Compound & Symmetry & Case & Method & Remark & Result \\
\hline
HF/amorphous InGaZnO4 adsorption system with a bare substrate & - & adsorbed without dissociation, 0.86/nm² & rev-vdW-DF2//r2SCAN+rVV10 & not checked against measurements; one small patch, and a learned potential made the glass; at best metastable, as a reacted form is lower in r2SCAN+rVV10 & adsorption energy E_ads (negative = exothermic) -0.73 eV \\
aqueous [CrF(H2O)5]²⁺ & - & octahedral, quartet & ωB97M-V/SMD//B3LYP-D4 with 12 explicit outer waters & - & total IAO charge of the explicit outer hydration shell 0.75 e \\
conversion of aqueous [Ni(H2O)6]²⁺ to [Ni(H2NSO3)(H2O)5]⁺ by uptake of H2NSO3⁻ and loss of H2O & - & ligand, in any protonation state: sulfamate & ωB97M-V/SMD//B3LYP-D4 with no outer waters & this method missed its lab check; the method's mean absolute error on like measurements is 8.1 log units; a structure keeps a stray imaginary mode & log10 of the association constant at 25 °C 3.7; standard Gibbs free energy of reaction at 25 °C -20.8 kJ/mol \\
LaF3(0001) & - & reaction La(CH3COO)3* → La vacancy + La(CH3COO)3(g) at a top La atom (originally bonded to 9 F), 1.33 nm² cell & r2SCAN+rVV10 & not checked against measurements & energy cost of releasing the etch product from the surface into the gas phase 6.36 eV \\
gas-phase reaction AsMe2(hmds) → AsMe2 + hmds & - & hmds: bis(trimethylsilyl)amido & CCSD(T)//PBE0-D3(BJ) & not checked against measurements & enthalpy of bond dissociation at 298 K 298.6 kJ/mol \\
beta-gallium(III) oxide & C2/m & Li_Ga, Ga site surrounded by 4 O atoms averaging 1.84 Å away, m_tot(q = -1) = 1 μB, m_tot(q = -2) = 0 μB, q = -2 not in its ground-state configuration & r²SCAN & the host also self-traps holes; from an extrapolated curve; such barriers missed their lab check, and real ones can be far lower & classical hole-capture energy barrier from the crossing of the configuration-coordinate curves, initial charge -2 0.11 eV \\
clean NiAl(110) slab & - & S atom (bonded to 2 Ni and 2 Al of the surface) of adsorbed atomic S, areal coverage of 1.08 per square nanometer & r2SCAN on r2SCAN+rVV10 geometries & - & Bader charge on S in the ground state -1.11 e; S Bader charge (core-hole state, incl. hole charge) -0.81 e; Bader electron gain ΔN of the adsorbate in response to core ionization (overestimates the transferred charge) 0.70 \\
methylated amorphous SiO2 with 2.8 Si-CH3/nm² and 1.4 OH/nm² (model of SiOCH) & - & reaction OH* + aniline → NHPh* + H2O, 1.45 nm² surface unit cell & rev-vdW-DF2//r2SCAN+rVV10 & not checked against measurements; one patch of a glass that a learned potential made; the slab may have a lower form & reaction energy from the separated reactants to the adsorbed products -0.17 eV; reaction energy including product desorption, relative to the separated reactants 0.23 eV; energy required to desorb the gaseous product 0.40 eV \\